Relaxed structures from a DFT study of the etch step *TiBr + *Br → TiBr2(g) (the Ti is an adatom, and takes Br from the terrace) on Ti(0001) with 0.8 Br per nm² on its terrace

They can include metastable forms and reference structures, such as a clean host or a free molecule. Learned potentials proposed many of the starting structures, and made any amorphous part.

A slab (Br2Ti65, net moment 7.3 μB), relaxed in r2SCAN+rVV10 with the first 32 atoms held:
67
Lattice="11.7103 0 0 -5.8552 10.1414 0 0 0 22.5" pbc="T T F"
Ti 0 1.69 6
Ti 2.928 1.69 6
Ti 5.855 1.69 6
Ti 8.783 1.69 6
Ti -1.464 4.226 6
Ti 1.464 4.226 6
Ti 4.391 4.226 6
Ti 7.319 4.226 6
Ti -2.928 6.761 6
Ti 0 6.761 6
Ti 2.928 6.761 6
Ti 5.855 6.761 6
Ti -4.391 9.296 6
Ti -1.464 9.296 6
Ti 1.464 9.296 6
Ti 4.391 9.296 6
Ti 1.464 0.845 8.313
Ti 4.391 0.845 8.313
Ti 7.319 0.845 8.313
Ti 10.246 0.845 8.313
Ti 0 3.381 8.313
Ti 2.928 3.381 8.313
Ti 5.855 3.381 8.313
Ti 8.783 3.381 8.313
Ti -1.464 5.916 8.313
Ti 1.464 5.916 8.313
Ti 4.391 5.916 8.313
Ti 7.319 5.916 8.313
Ti -2.928 8.451 8.313
Ti 0 8.451 8.313
Ti 2.928 8.451 8.313
Ti 5.855 8.451 8.313
Ti 4.392 4.102 10.615
Ti 2.825 6.835 10.616
Ti 5.975 6.803 10.663
Ti 0.009 1.701 10.764
Ti 2.9 1.694 10.794
Ti 5.887 1.697 10.799
Ti 8.776 1.695 10.751
Ti -1.435 4.229 10.823
Ti 1.529 4.263 10.805
Ti 7.269 4.259 10.816
Ti -2.918 6.705 10.81
Ti -0.023 6.744 10.769
Ti 4.396 9.223 10.789
Ti -4.427 9.317 10.768
Ti -1.456 9.309 10.768
Ti 1.497 9.321 10.805
Ti 4.373 5.911 12.551
Ti 10.243 0.822 12.929
Ti -2.947 8.464 12.919
Ti 1.454 0.828 12.969
Ti 4.397 0.867 12.976
Ti 7.339 0.863 12.993
Ti 8.766 3.349 12.994
Ti 0.088 3.362 13.019
Ti 3.021 3.448 13.041
Ti 5.758 3.473 13.006
Ti -1.423 5.959 13.041
Ti 1.559 5.975 13.013
Ti 2.978 8.344 13.034
Ti 0.02 8.446 12.96
Ti 5.819 8.371 13.036
Ti 7.223 5.939 13.105
Ti 4.015 5.75 14.838
Br -2.88 5.036 15.051
Br 1.642 4.354 15.185

A slab (Br2Ti65, net moment 7.2 μB), relaxed in r2SCAN+rVV10 with the first 32 atoms held:
67
Lattice="11.7103 0 0 -5.8552 10.1414 0 0 0 22.5" pbc="T T F"
Ti 0 1.69 6
Ti 2.928 1.69 6
Ti 5.855 1.69 6
Ti 8.783 1.69 6
Ti -1.464 4.226 6
Ti 1.464 4.226 6
Ti 4.391 4.226 6
Ti 7.319 4.226 6
Ti -2.928 6.761 6
Ti 0 6.761 6
Ti 2.928 6.761 6
Ti 5.855 6.761 6
Ti -4.391 9.296 6
Ti -1.464 9.296 6
Ti 1.464 9.296 6
Ti 4.391 9.296 6
Ti 1.464 0.845 8.313
Ti 4.391 0.845 8.313
Ti 7.319 0.845 8.313
Ti 10.246 0.845 8.313
Ti 0 3.381 8.313
Ti 2.928 3.381 8.313
Ti 5.855 3.381 8.313
Ti 8.783 3.381 8.313
Ti -1.464 5.916 8.313
Ti 1.464 5.916 8.313
Ti 4.391 5.916 8.313
Ti 7.319 5.916 8.313
Ti -2.928 8.451 8.313
Ti 0 8.451 8.313
Ti 2.928 8.451 8.313
Ti 5.855 8.451 8.313
Ti 2.931 1.563 10.618
Ti 1.364 4.276 10.65
Ti 4.486 4.311 10.628
Ti 0.058 1.732 10.777
Ti 5.789 1.725 10.818
Ti 8.756 1.691 10.768
Ti -1.462 4.191 10.799
Ti 7.322 4.198 10.767
Ti 2.918 6.71 10.821
Ti -2.92 6.755 10.769
Ti 0.018 6.779 10.776
Ti 5.821 6.8 10.833
Ti -4.438 9.292 10.797
Ti -1.44 9.308 10.78
Ti 1.468 9.316 10.76
Ti 4.407 9.286 10.801
Ti 2.935 3.363 12.555
Ti 10.268 0.895 12.93
Ti 7.319 5.892 12.944
Ti 1.533 0.931 13.004
Ti 4.293 0.904 13.045
Ti 7.276 0.864 13.019
Ti 5.742 3.431 13.032
Ti 8.775 3.385 12.966
Ti 1.466 5.815 13.016
Ti -1.446 5.911 12.964
Ti 0.016 8.449 12.95
Ti -2.931 8.469 12.956
Ti 2.889 8.473 13
Ti 0.075 3.377 13.051
Ti 4.343 5.784 13.074
Ti 5.879 8.485 13.083
Ti 3.252 3.14 14.841
Br 4.336 7.58 15.049
Br 5.659 1.804 15.195

A slab (Br2Ti65, net moment 7.5 μB), relaxed in r2SCAN+rVV10 with the first 32 atoms held:
67
Lattice="11.7103 0 0 -5.8552 10.1414 0 0 0 22.5" pbc="T T F"
Ti 0 1.69 6
Ti 2.928 1.69 6
Ti 5.855 1.69 6
Ti 8.783 1.69 6
Ti -1.464 4.226 6
Ti 1.464 4.226 6
Ti 4.391 4.226 6
Ti 7.319 4.226 6
Ti -2.928 6.761 6
Ti 0 6.761 6
Ti 2.928 6.761 6
Ti 5.855 6.761 6
Ti -4.391 9.296 6
Ti -1.464 9.296 6
Ti 1.464 9.296 6
Ti 4.391 9.296 6
Ti 1.464 0.845 8.313
Ti 4.391 0.845 8.313
Ti 7.319 0.845 8.313
Ti 10.246 0.845 8.313
Ti 0 3.381 8.313
Ti 2.928 3.381 8.313
Ti 5.855 3.381 8.313
Ti 8.783 3.381 8.313
Ti -1.464 5.916 8.313
Ti 1.464 5.916 8.313
Ti 4.391 5.916 8.313
Ti 7.319 5.916 8.313
Ti -2.928 8.451 8.313
Ti 0 8.451 8.313
Ti 2.928 8.451 8.313
Ti 5.855 8.451 8.313
Ti 1.49 4.103 10.642
Ti -0.111 6.817 10.631
Ti 3.034 6.821 10.629
Ti 7.322 4.215 10.735
Ti 1.464 9.221 10.747
Ti -0.032 1.696 10.782
Ti 2.981 1.719 10.812
Ti 5.854 1.682 10.793
Ti 8.809 1.678 10.759
Ti -1.405 4.27 10.764
Ti 4.334 4.264 10.831
Ti -2.926 6.745 10.826
Ti 5.853 6.724 10.778
Ti -4.372 9.271 10.774
Ti -1.46 9.335 10.821
Ti 4.38 9.324 10.807
Ti 1.466 5.922 12.554
Ti 1.458 0.846 12.924
Ti 7.35 0.789 12.917
Ti 8.813 3.395 12.917
Ti 10.249 0.857 13.009
Ti 5.878 3.42 12.986
Ti 0.045 3.467 13.005
Ti -1.385 5.874 13.049
Ti 7.29 5.883 12.959
Ti 4.277 5.982 13.022
Ti -2.92 8.445 13.046
Ti 0.067 8.408 13.011
Ti 2.875 8.38 13.015
Ti 5.85 8.43 12.961
Ti 4.394 0.84 13.064
Ti 2.823 3.465 13.094
Ti 1.147 6.127 14.84
Br 4.423 2.595 15.053
Br -1.295 7.528 15.164

A slab (Br2Ti65, net moment 5 μB), relaxed in r2SCAN+rVV10 with the first 32 atoms held:
67
Lattice="11.7103 0 0 -5.8552 10.1414 0 0 0 22.5" pbc="T T F"
Ti 0 1.69 6
Ti 2.928 1.69 6
Ti 5.855 1.69 6
Ti 8.783 1.69 6
Ti -1.464 4.226 6
Ti 1.464 4.226 6
Ti 4.391 4.226 6
Ti 7.319 4.226 6
Ti -2.928 6.761 6
Ti 0 6.761 6
Ti 2.928 6.761 6
Ti 5.855 6.761 6
Ti -4.391 9.296 6
Ti -1.464 9.296 6
Ti 1.464 9.296 6
Ti 4.391 9.296 6
Ti 1.464 0.845 8.313
Ti 4.391 0.845 8.313
Ti 7.319 0.845 8.313
Ti 10.246 0.845 8.313
Ti 0 3.381 8.313
Ti 2.928 3.381 8.313
Ti 5.855 3.381 8.313
Ti 8.783 3.381 8.313
Ti -1.464 5.916 8.313
Ti 1.464 5.916 8.313
Ti 4.391 5.916 8.313
Ti 7.319 5.916 8.313
Ti -2.928 8.451 8.313
Ti 0 8.451 8.313
Ti 2.928 8.451 8.313
Ti 5.855 8.451 8.313
Ti 5.846 1.549 10.638
Ti 4.262 4.3 10.603
Ti 7.436 4.304 10.638
Ti 0.001 1.698 10.767
Ti 3.006 1.729 10.831
Ti 8.71 1.732 10.779
Ti -1.448 4.187 10.797
Ti 1.455 4.18 10.784
Ti 5.861 6.673 10.831
Ti -2.965 6.781 10.784
Ti -0.008 6.766 10.772
Ti 2.963 6.791 10.784
Ti -4.398 9.3 10.757
Ti -1.499 9.318 10.784
Ti 1.505 9.301 10.797
Ti 4.386 9.291 10.767
Ti 5.851 3.383 12.503
Ti 10.214 0.864 12.941
Ti 1.486 5.903 12.944
Ti 1.474 0.848 12.966
Ti 7.279 0.919 13.029
Ti 0.019 3.365 12.99
Ti 8.699 3.377 13.028
Ti -1.48 5.903 12.956
Ti 2.951 8.442 12.99
Ti 5.859 8.44 12.967
Ti -2.929 8.452 12.95
Ti 0.003 8.472 12.956
Ti 4.481 0.895 13.107
Ti 3.064 3.43 13.063
Ti 4.416 5.773 13.063
Ti 7.321 5.812 13.106
Ti 5.558 3.554 14.827
Br 3.529 2.011 15.381
Br 5.878 6.083 15.379

A slab (Br2Ti65, net moment 4.7 μB), relaxed in r2SCAN+rVV10 with the first 32 atoms held:
67
Lattice="11.7103 0 0 -5.8552 10.1414 0 0 0 22.5" pbc="T T F"
Ti 0 1.69 6
Ti 2.928 1.69 6
Ti 5.855 1.69 6
Ti 8.783 1.69 6
Ti -1.464 4.226 6
Ti 1.464 4.226 6
Ti 4.391 4.226 6
Ti 7.319 4.226 6
Ti -2.928 6.761 6
Ti 0 6.761 6
Ti 2.928 6.761 6
Ti 5.855 6.761 6
Ti -4.391 9.296 6
Ti -1.464 9.296 6
Ti 1.464 9.296 6
Ti 4.391 9.296 6
Ti 1.464 0.845 8.313
Ti 4.391 0.845 8.313
Ti 7.319 0.845 8.313
Ti 10.246 0.845 8.313
Ti 0 3.381 8.313
Ti 2.928 3.381 8.313
Ti 5.855 3.381 8.313
Ti 8.783 3.381 8.313
Ti -1.464 5.916 8.313
Ti 1.464 5.916 8.313
Ti 4.391 5.916 8.313
Ti 7.319 5.916 8.313
Ti -2.928 8.451 8.313
Ti 0 8.451 8.313
Ti 2.928 8.451 8.313
Ti 5.855 8.451 8.313
Ti 1.49 4.073 10.614
Ti 3.074 6.813 10.615
Ti 5.86 1.681 10.749
Ti -0.151 6.849 10.66
Ti -0.054 1.713 10.796
Ti 2.976 1.71 10.789
Ti 8.796 1.681 10.768
Ti 7.328 4.225 10.751
Ti -1.375 4.3 10.779
Ti 4.329 4.263 10.842
Ti -2.938 6.714 10.8
Ti 5.864 6.713 10.79
Ti 1.443 9.184 10.78
Ti -4.409 9.307 10.766
Ti -1.43 9.329 10.801
Ti 4.349 9.331 10.795
Ti 1.454 5.921 12.47
Ti 7.324 0.788 12.929
Ti 1.461 0.888 12.948
Ti 5.87 3.37 12.944
Ti 8.839 3.403 12.926
Ti 5.818 8.435 12.95
Ti -2.94 8.458 12.931
Ti 4.4 0.877 12.981
Ti 10.237 0.85 13.013
Ti 0.061 3.501 13.008
Ti 7.298 5.892 12.982
Ti 2.854 8.34 13.003
Ti 2.829 3.459 13.11
Ti -1.405 5.926 13.125
Ti 4.279 5.963 13.111
Ti 0.021 8.397 13.127
Ti 1.491 5.907 14.792
Br 3.655 4.651 15.437
Br -0.676 7.148 15.464

A slab (Br2Ti65, net moment 5.1 μB), relaxed in r2SCAN+rVV10 with the first 32 atoms held:
67
Lattice="11.7103 0 0 -5.8552 10.1414 0 0 0 22.5" pbc="T T F"
Ti 0 1.69 6
Ti 2.928 1.69 6
Ti 5.855 1.69 6
Ti 8.783 1.69 6
Ti -1.464 4.226 6
Ti 1.464 4.226 6
Ti 4.391 4.226 6
Ti 7.319 4.226 6
Ti -2.928 6.761 6
Ti 0 6.761 6
Ti 2.928 6.761 6
Ti 5.855 6.761 6
Ti -4.391 9.296 6
Ti -1.464 9.296 6
Ti 1.464 9.296 6
Ti 4.391 9.296 6
Ti 1.464 0.845 8.313
Ti 4.391 0.845 8.313
Ti 7.319 0.845 8.313
Ti 10.246 0.845 8.313
Ti 0 3.381 8.313
Ti 2.928 3.381 8.313
Ti 5.855 3.381 8.313
Ti 8.783 3.381 8.313
Ti -1.464 5.916 8.313
Ti 1.464 5.916 8.313
Ti 4.391 5.916 8.313
Ti 7.319 5.916 8.313
Ti -2.928 8.451 8.313
Ti 0 8.451 8.313
Ti 2.928 8.451 8.313
Ti 5.855 8.451 8.313
Ti 5.868 1.553 10.647
Ti 4.271 4.299 10.629
Ti 7.449 4.292 10.602
Ti 0.007 1.701 10.76
Ti 2.998 1.73 10.779
Ti 8.707 1.725 10.834
Ti -1.461 4.177 10.789
Ti 1.448 4.193 10.804
Ti 5.85 6.676 10.826
Ti -2.95 6.792 10.777
Ti 0.01 6.763 10.772
Ti 2.947 6.781 10.78
Ti -4.396 9.282 10.78
Ti -1.508 9.307 10.79
Ti 1.504 9.332 10.784
Ti 4.409 9.28 10.76
Ti 5.852 3.4 12.509
Ti 10.25 0.831 12.945
Ti 1.497 0.858 12.941
Ti -1.482 5.899 12.946
Ti -0.001 8.479 12.945
Ti 2.921 8.457 12.949
Ti 4.429 0.92 13.028
Ti -0.023 3.36 12.991
Ti 3.017 3.374 13.03
Ti 7.31 5.779 13.037
Ti 1.475 5.903 12.967
Ti -2.939 8.443 12.989
Ti 5.854 8.415 13.001
Ti 7.233 0.908 13.129
Ti 8.645 3.419 13.08
Ti 4.381 5.815 13.075
Ti 6.129 3.628 14.829
Br 5.841 6.198 15.318
Br 8.105 2.057 15.423
